Simulation summary

compound	method	shortest O–Hf bond length between adsorbate and surface [angstrom]	adsorbate O–H bond length [angstrom]
OH/HfSi(210) (Si termination, lattice parameters b < c < a)	rev-vdW-DF2	1.92	0.96